DFT results

## a regular Si-N bond near the interface of nitrided SiO2 on Si(001), 1.5 Å into the amorphous SiO2 from interface 1, total charge 0, reaction: Si-N + HCl → Si-Cl + H-N
r²SCAN results
remark: one path at one site in one model; may include a change elsewhere in the stack; not checked against measurements
initial-state energy on the reaction path, measured from the bare neutral site and isolated HCl: 0.78 eV
E_TS relative to neutral site + HCl(g): 3.60 eV
energy change from the isolated neutral site and gaseous HCl to the final state: 1.30 eV